amorphous oxide with a metal composition of In:Ga:Zn = 4:1:1, O atom (neighbours Ga at 1.82 Å (which has 4 O), In at 2.11 Å (6 O), In at 2.34 Å (6 O)), quenched structure 3, no defects
functional: HSE06 ΔSCF on r2SCAN geometries
remark: not checked against measurements; a learned potential made the glass
O 1s BE shift vs. mean O BE of the defect-free film: -0.20 eV

the gas-phase reaction MoO2Br2 + Si(NH2)(OSiH3)3 → MoO2(NH2)Br + SiBr(OSiH3)3, second reactant: a molecular model of an amino group on oxide; surface modeled: silicon oxynitride
functional: PW6B95-D3(BJ)//ωB97X-D3(BJ)
remark: not checked against measurements
reaction enthalpy ΔH_r (298 K): 21.2 kJ/mol

dissociation of an isolated CoCl2 molecule into CoCl and Cl⁻ upon capture of a free electron
functional: B2GP-PLYP-D3(BJ)//ωB97X-D3(BJ)
remark: not checked against measurements; spin-contaminated; an electronic state is unsure
thermochemical threshold at 0 K: 1.09 eV

amorphous InGaZnO4, O atom (bonded to 2 Ga and 1 Zn; 3.04 Å from the defect) at interstitial H (charge -1; as H on metal; nearest metals Zn at 1.7 Å, Zn at 1.7 Å, In at 2.6 Å, Ga at 3.3 Å and Zn at 3.3 Å)
functional: LAK on r2SCAN geometries
remark: such values missed their lab check; a learned potential made the glass; usually not the lowest form at this charge
C_Q(¹⁷O): 4.99 MHz

Rh3Se8 in #148, DFT-r2SCAN optimised crystal structure
functional: PBEsol + Boltzmann transport with a constant mean free path
remark: the same calculation in r2SCAN missed its lab check; so anisotropic that a polycrystal's value can lie far from the mean
ordinary R_H (B ∥ a, B → 0, 295 K): -16.6 ×10⁻¹⁰ m³/C
ordinary Hall resistivity per unit field ρ_H/B at 295 K for weak B along c (negative for electron-like conduction): -12.1 ×10⁻¹⁰ m³/C
direction-averaged ordinary low-field Hall coefficient R_H at 295 K (negative for electrons): -15.1 ×10⁻¹⁰ m³/C

Be-substituted wurtzite ZnO (33.3% cation-site substitution), fully relaxed, single Zn32Be16O48 SQS, single domain
functional: r2SCAN meta-GGA
remark: not checked against measurements
piezoelectric coefficient e33: 0.82 C/m2
piezoelectric coefficient e31: -0.54 C/m2
piezoelectric coefficient e15: -0.37 C/m2
piezoelectric modulus e31,f of a laterally clamped film: -0.90 C/m2

Be + Rh system (two neutral atoms in free space), energetically lowest electronic state obtained
functional: scalar-relativistic r2SCAN
highest occupied orbital eigenvalue ε_H at 0.125 Å: -3.15 eV
highest occupied orbital eigenvalue ε_H at 0.15 Å: -3.15 eV
highest occupied orbital eigenvalue ε_H at 0.2 Å: -3.18 eV
highest occupied orbital eigenvalue ε_H at 0.25 Å: -3.31 eV
highest occupied orbital eigenvalue ε_H at 0.3 Å: -3.49 eV
highest occupied orbital eigenvalue ε_H at 0.35 Å: -3.53 eV

native-oxide model for ruthenium consisting of a disordered RuO2 layer on Ru(0001) with 3.8 OH per square nanometre, reaction Hacac → C5H7O2* + H* (by C-H scission; Hacac = acetylacetone (enol)), surface cell area 1.57 nm²
functional: rev-vdW-DF2//r2SCAN+rVV10
remark: not checked against measurements; its electronic state is in doubt; one patch of a glass that a learned potential made
reaction energy before product desorption, relative to the separated reactants: -0.75 eV

the reaction Ir(acac)3* → Ir(CH3C(O)CC(CH3)O)(acac)2* + H* on Ir(111) precovered with 15.5 Si per nm², 1.61 nm² cell, acac: acetylacetonate
functional: harmonic transition-state theory on RPBE//rev-vdW-DF2
remark: the reactant is unbound in this method, so this means little
log10 of the forward rate constant in s⁻¹ at 200 °C: -16.5
log10 of the forward rate constant in s⁻¹ at 300 °C: -11.8
log10 of the forward rate constant in s⁻¹ at 400 °C: -8.5

single Zr atom adsorbed on a free-standing 1H-MoS2 monolayer containing one substitutional Nb at one Mo site, at its final position after adsorption
functional: r2SCAN+rVV10
remark: this method missed its lab check
absolute out-of-plane displacement from the sheet mid-plane: 3.26 angstrom

reaction (Cp)* → cyclo[CCHCHCHCH]* + H* on Si-terminated C49-TiSi2(021) (axes a < c < b)
functional: harmonic transition-state theory on r2SCAN+rVV10//rev-vdW-DF2
remark: the same calculation in rev-vdW-DF2 missed its lab check on barriers
log10 of the forward rate constant in s⁻¹ at 200 °C: 4.7
log10 of the forward rate constant in s⁻¹ at 300 °C: 6.2
log10 of the forward rate constant in s⁻¹ at 400 °C: 7.3
log10 of the site-normalized backward rate constant in s⁻¹ at unit coverages, 300 °C: 2.4

hydroxylated monoclinic ZrO2(-111) with 4.5 bridging OH nm⁻², reaction [C4H10O3P]H* + HfCl4 → [C4H10O3P]HfCl3* + HCl at a full inhibitor layer of butylphosphonic acid (bound by BuPO3H2 + OH* → PC4H10O3* + H2O; 4.5 per nm²), in-plane cell area 1.33 nm², pressure of the gas 10 Pa
functional: transition-state theory on HSE06-D3(BJ)//r2SCAN+rVV10
remark: not checked against measurements; an unconfirmed saddle; the reference layer relaxed to a lower form; with estimated vibrations
Arrhenius activation energy for reaction from the adsorbed state (250 °C): 1.52 eV
lg(k/s⁻¹) for the reaction starting from the adsorbed state, 250 °C: -1.6
log10 of the reaction probability at 250 °C: -5.3

Si(100)-(2×1), with one H on each dimer atom, etch step (*Si)2(*SiH)SiH + H2O(g) + H2O(g) → (*Si)2SiH(OH) + *SiH2 + H2O(g) (H2O breaking the Si-Si dimer bond, with a second H2O as the proton's relay), 1.18 nm² cell
functional: RPBE//r2SCAN+rVV10
remark: not checked against measurements
initial-state coadsorption energy E_coads for both molecules (negative values indicate binding): -0.01 eV
energy change of reaction, separated reactants to products after desorption: -0.24 eV
ΔE_rxn (separated reactants → separated products, most favourable site found): -0.30 eV
reaction energy with products still adsorbed, relative to the separated reactants: -0.21 eV
E_des of the gaseous product: -0.02 eV

an isolated pair of neutral Si and Cr atoms, lowest electronic state found, relative to the separate atoms
functional: scalar-relativistic ωB97M-V
remark: not checked against measurements
interaction energy at a separation of 1 Å: 63.53 eV
interaction energy at a separation of 1.1 Å: 39.43 eV
interaction energy at a separation of 1.2 Å: 24.76 eV
interaction energy at a separation of 1.3 Å: 15.64 eV
interaction energy at a separation of 1.4 Å: 9.762 eV
interaction energy at a separation of 1.5 Å: 5.917 eV

reaction Ru(acac)2(CO)2* → Ru(CH3C(O)CHC(CH2)O)(acac)(CO)2* + H* on Ru(0001) precovered with 15.7 Si per nm², 1.59 nm² cell, acac: acetylacetonate
functional: optB88-vdW//rev-vdW-DF2
remark: the same calculation in rev-vdW-DF2 missed its lab check on clean surfaces' barriers; the search may have missed a lower arrangement of the layer; the barrier may be too low, as DFT didn't follow the whole path; it binds differently on the clean surface; the clean surface's cell may differ in width
ΔΔE_TS (covered − clean, each vs. gas phase): 2.26 eV

H2S adsorbed on bare TiN(100), coverage 0.86 per nm², intact
functional: vdW-DF2
remark: the same calculation in r2SCAN+rVV10 missed its lab check
adsorbate binding energy E_b (more negative = stronger binding): -0.43 eV